First-principles data

GGA-PBE gives rock-salt ZrN (space group Fm-3m) a DOS near EF (about ±0.4 eV) of 0.316 states/eV per atom. rev-vdW-DF2 gives FeTe (space group Cmme) (+1.2% isotropic strain within the (001) plane) a DOS near EF (about ±0.4 eV) of 0.829 states/eV per atom, a highest spin moment of any atom of 1.828 μ_B, a strain energy Es of 1.696 meV per atom and an average in-plane stress (tensile positive) of 1.093 GPa. Experiment gives unstrained FeTe (P4/nmm) an ordered moment of 2 μB (for Fe, approximate, slightly off-stoichiometric). rev-vdW-DF2 gives FeNbTe₄ (space group Pm) (-3% isotropic strain within the (001) plane) a DOS near EF (about ±0.4 eV) of 0.709 states/eV per atom and an average in-plane stress (tensile positive) of -4.036 GPa. GGA-PBE gives La₂ZnMo₃O₁₀ (space group I4̄m2) (constrained to the La₂ZnTi₃O₁₀ lattice) a DOS near EF (about ±0.4 eV) of 0.495 states/eV per atom. GGA-PBEsol gives PdSe (space group P42/m) a DOS near EF (about ±0.4 eV) of 0.259 states/eV per atom. WC predicts that lacunar spinel Mo₄AlS₈ (space group F4̄3m) has a DOS near EF (about ±0.4 eV) of 0.525 states/eV per atom. GGA-PBE gives PtAl (space group P4/mmm) a DOS near EF (about ±0.4 eV) of 0.333 states/eV per atom. LDA gives Ge7Sn5 (space group R3) a DOS near EF (about ±0.4 eV) of 0.111 states/eV per atom. GGA-PBEsol predicts that Ge₃Si₂C (space group Cm) (sheared by +1.5% between the [001] and [010] axes) (remark: doubtful: the cell's symmetry or starting geometry may have kept it from a lower structure) has a DOS near EF (about ±0.4 eV) of 0.110 states/eV per atom and a strain energy Es of 0.574 meV per atom. GGA-PBE gives TiNb₅C₃N₃ (space group Cm) a DOS near EF (about ±0.4 eV) of 0.395 states/eV per atom. GGA-PBE predicts that hexagonal Laves phase CaMg₂ has a DOS near EF (about ±0.4 eV) of 0.680 states/eV per atom. revTPSS gives TaNb₇P₈ (space group Fmm2) a DOS near EF (about ±0.4 eV) of 0.262 states/eV per atom. PBE+D3(BJ) gives V₂Se₃Te (space group P3m1) a DOS near EF (about ±0.4 eV) of 0.617 states/eV per atom, a spin polarisation near the Fermi level of -5.53 % and a highest spin moment of any atom of 0.751 μ_B. GGA-PBEsol gives ScTaP₂ (space group P3̄m1) a DOS near EF (about ±0.4 eV) of 0.337 states/eV per atom and a total energy minus that of the P6̄m2 configuration in which 30% of pairs are unlike of 37.41 meV per atom. GGA-PBE gives NbPt₃SSe₇ (space group Pm) a DOS near EF (about ±0.4 eV) of 0.353 states/eV per atom. AM05 gives CoAgCu (space group P3m1) (sheared by +3% between the [112̄0] and [0001] axes) a DOS near EF (about ±0.4 eV) of 0.869 states/eV per atom and a highest spin moment of any atom of 1.618 μ_B. rev-vdW-DF2 gives NbW2MoS5Te3 (space group Pm) a DOS near EF (about ±0.4 eV) of 0.384 states/eV per atom. rev-vdW-DF2 gives WMoP2I2 (space group Pmc21) (at 4 GPa) a DOS near EF (about ±0.4 eV) of 0.554 states/eV per atom. r²SCAN gives PbSiCSn (space group P3m1) (at 4 gigapascals) a DOS near EF (about ±0.4 eV) of 0.322 states/eV per atom. GGA-PBEsol gives CoIrNi2Si8 (space group R-3m) a DOS near EF (about ±0.4 eV) of 0.208 states/eV per atom. r²SCAN gives AgCuIn (space group Cm) (+3% biaxial strain in (001), no Poisson relaxation) a DOS near EF (about ±0.4 eV) of 0.244 states/eV per atom, a strain energy Es of 17.71 meV per atom and an average in-plane stress (tensile positive) of 5.122 GPa. r²SCAN gives Re3MoO12 (space group P4/mmm) (on the lattice of W3MoO12) (remark: doubtful) a DOS near EF (about ±0.4 eV) of 0.209 states/eV per atom. LDA gives W3AlC2 (space group P63/mmc) (+1.12% shear strain between [11-20] and [0001]) a DOS near EF (about ±0.4 eV) of 0.650 states/eV per atom. GGA-PBE predicts that CuBi₂O₆ (space group P4₂/mnm) (remark: doubtful) has a DOS near EF (about ±0.4 eV) of 0.478 states/eV per atom.